Calculated properties

ScLaGe(100) surface in I4/mmm, #139, film 8.6 angstroms in thickness by r2SCAN meta-GGA => specific surface energy 1.18 J/m2
hcp Ag in P63/mmc, (0001) surface, 4.7 Å film by GGA-PBE (remark: doubtful: it includes the strain energy of another functional's geometry) => specific surface energy 0.65 J/m2; vs expt.: Ag (Fm-3m): mean surface energy 1.1 J/m² (solid-vapour, at the melting point)
AuMg$_5$(10$\bar{1}$0) surface in R32, #155, film 9.3 angstroms in thickness by DFT-LDA (remark: doubtful: it includes the strain energy of another functional's geometry) => specific surface energy 0.92 J/m2
rocksalt ZrN(001) surface, film 13.8 angstroms in thickness by GGA-PBE => specific surface energy 1.35 J/m2
ordered PdGe$_{0.5}$Si$_{0.5}$(100) surface in Pmn2$_1$, #31, film 5.2 angstroms in thickness by PET-OMat-S (machine-learned potential) => specific surface energy 1.04 J/m2
VNb$_5$N$_3$(010) surface in Cm, #8, film 4.6 angstroms in thickness by GGA-PBE => specific surface energy 2.55 J/m2
ordered Sn$_{0.5}$Ge$_{0.5}$S$_{0.5}$Te$_{0.5}$(010) surface in Cm, #8, film 6.3 angstroms in thickness by GGA-PBE => specific surface energy 0.29 J/m2
BaNCSCl(010) surface in P2$_1$/m, #11, film 7.0 angstroms in thickness by PET-OMAD-S (machine-learned potential) => specific surface energy 0.30 J/m2
Si$_2$CGe(100) surface in Pmn2$_1$, #31, film 6.5 angstroms in thickness by GGA-PBEsol => specific surface energy 0.88 J/m2
TiVCN in P4/mmm, (110) surface, 10.4 Å film by r2SCAN+rVV10 (remark: doubtful: it includes the strain energy of another functional's geometry) => specific surface energy 1.78 J/m2
ordered AlP$_{0.8}$As$_{0.2}$(11$\bar{2}$0) surface in R3m, #160, film 7.8 angstroms in thickness by revPBE+D3 (remark: doubtful: it includes the strain energy of another functional's geometry) => specific surface energy 1.13 J/m2
ordered Hf$_{0.25}$Zr$_{0.75}$(0001) surface in P6$_3$/mmc, #194, film 10.2 angstroms in thickness by MACE-MPA-0 (machine-learned potential) => specific surface energy 1.51 J/m2
Ti2NbN3 in I4/mmm, (001) surface, 19.2 Å film by GGA-PBEsol => specific surface energy 1.58 J/m2
KHg2 in Imma, (100) surface, 7.6 Å film by SevenNet-0 (machine-learned potential) => specific surface energy 0.13 J/m2
GaIn$_2$As$_3$(100) surface in Imm2, #44, film 8.4 angstroms in thickness by PET-MAD-S 1.6+D3(BJ) (machine-learned potential) => specific surface energy 0.70 J/m2
ordered In$_{0.2}$Ga$_{0.8}$As$_{0.6}$Sb$_{0.4}$(010) surface in Imm2, #44, film 8.5 angstroms in thickness by PET-OMat-S (machine-learned potential) => specific surface energy 0.45 J/m2
Ta$_2$NbV$_2$C$_5$(010) surface in Immm, #71, film 4.4 angstroms in thickness by PET-OMat-S (machine-learned potential) => specific surface energy 1.34 J/m2
Ir$_3$Mo(111) surface in Pm$\bar{3}$m, #221, film 8.9 angstroms in thickness by PET-MAD-S 1.6 (machine-learned potential) => specific surface energy 2.58 J/m2
AlGa$_2$As$_3$(11$\bar{2}$0) surface in P3m1, #156, film 10.1 angstroms in thickness by PBE+D3 (remark: doubtful: it includes the strain energy of another functional's geometry) => specific surface energy 0.82 J/m2
vacancy-ordered double perovskite WCs$_2$Cl$_6$(111) surface, film 12.2 angstroms in thickness by GGA-PBEsol (remark: doubtful: it includes the strain energy of another functional's geometry) => specific surface energy 0.08 J/m2
NiPtGeSi(110) surface in P4mm, #99, film 9.5 angstroms in thickness by PET-OMat-S (machine-learned potential) => specific surface energy 0.54 J/m2
WTa(010) surface in Cmmm, #65, film 4.6 angstroms in thickness by RPBE (remark: doubtful: it includes the strain energy of another functional's geometry) => specific surface energy 2.56 J/m2
MoNbAs$_2$(100) surface in Imm2, #44, film 8.3 angstroms in thickness by GGA-PBE (remark: doubtful: it includes the strain energy of another functional's geometry) => specific surface energy 1.89 J/m2
Zr$_2$Hf$_2$C$_3$N(11$\bar{2}$0) surface in R$\bar{3}$m, #166, film 8.2 angstroms in thickness by PET-OMat-S (machine-learned potential) => specific surface energy 3.07 J/m2